{"compound": "Si2CN4", "space_group": "Aea2", "system": "Al on C's site", "method": "HSE", "remark": "a further charge may be stable; not checked against measurements", "highest stable charge state [e]": 3, "lowest thermodynamically stable charge state [e]": -1}
{"compound": "Ta", "space_group": "Im-3m", "system": "unsupported (110) film with a thickness of 0.47 nm, made, 2-atomic-layer-thick film", "method": "RPBE on rescaled r2SCAN geometries", "density of states at the Fermi level [states/(eV atom)]": 1.78}